Computed values

Within r2SCAN, NaEr(PO₄)F in C2/m is found to have a mean Bader basin volume (Na) of 8.4 Å³, a mean Bader basin volume (Er) of 11.9 Å³, a mean Bader basin volume (P) of 2.7 Å³, a mean Bader basin volume (O) of 14.4 Å³ and a mean Bader basin volume (F) of 13.1 Å³.
Within r2SCAN, Zr₂NiPd₃Al₂ in P3m1 is found to have a mean Bader basin volume (Zr) of 14.0 Å³, a mean Bader basin volume (Ni) of 18.1 Å³, a mean Bader basin volume (Pd) of 22.8 Å³ and a mean Bader basin volume (Al) of 8.6 Å³.